Ca2GeSe3 in No. 164 / PET-OMAD-S (machine-learned potential) / elastic tensor component C44 45.32 GPa / Voigt-Reuss-Hill Poisson ratio ν_VRH 0.236 / longitudinal sound speed in the polycrystalline material 4.664 km s⁻¹ / speed of sound (shear waves, polycrystal) 2.743 km s⁻¹ / elastic Debye temperature θD 312.6 K